compound; symmetry; system; method; remark; result; experimental value
Cu3ReHf4; I41/amd; -; GGA-PBE; -; atomic volume 17.3 Å3/atom; -
Bi2PtPdLa2; I-42d; -; HSE06 with spin-orbit coupling; -; "ΔEg (smallest vertical gap minus band gap, HSE06 with SOC) 0.00 eV; SOC-induced band gap narrowing (HSE06) 0.26 eV"; -
U3B2N2; P-6m2; -; r²SCAN; -; atomic volume 13.4 Å3/atom; -
RuNaO2; C2/m; no spin; r²SCAN; -; "volumetric mass density 6.14 g/cm³; E_coh per atom 4.56 eV atom⁻¹; N(EF) 0.758 per eV per atom"; -
RuLaB; P4/nmm; no spin; GGA-PBE; -; E_f -0.35 eV atom⁻¹; -
CdMg3S4; Pmn21; -; r²SCAN; -; E_f -1.44 eV atom⁻¹; -
HeCdV2O6; C2/m; -; r2SCAN+rVV10; -; atomic volume 12.8 Å3/atom; -
AlNiHf; P-62c; -; r²SCAN; -; "volumetric mass density 9.48 g/cm³; formation energy with respect to competing phases -76 meV per atom; E_coh per atom 5.54 eV atom⁻¹; N(EF) 0.38 per eV per atom"; -
beta-germanium(II) telluride; -; -; r²SCAN; -; "volumetric mass density 6.23 g/cm³; E_coh per atom 3.07 eV atom⁻¹"; "density = 6.16 g/cm³ (cubic, 298 K); GeTe (R3m): cohesive energy = 589 kJ/mol (heats of formation)"
TKP; Cmc21; -; GGA-PBE; -; E_f -2.16 eV atom⁻¹; K3PO4 (Pnma): formation enthalpy = -1950.2 kJ/mol (298.15 K)
Al5NiTb3; P-62m; -; r²SCAN; 4f moments left out; magnetization M 0.00 μ_B/atom; -
CuFeF6; R-3; -; r²SCAN; -; E_f -2.16 eV atom⁻¹; -
Cd2SeS; Pmc21; -; r²SCAN; -; E_f -0.78 eV atom⁻¹; -
MoCaCsF5; Pmmm; -; r2SCAN+U; -; "largest site-resolved magnetic moment 2.12 Bohr magnetons; magnetisation μ0M 0.00 T; magnetic energy difference ΔE = E_other − EFM (lowest-energy other order) -31 meV per magnetic atom"; -
Ra2BaCl6; P-3m1; -; HSE06; -; calculated energy gap 6.60 eV; -
Li5Ti4F18; R-3; -; r²SCAN; -; atomic volume 14.7 Å3/atom; -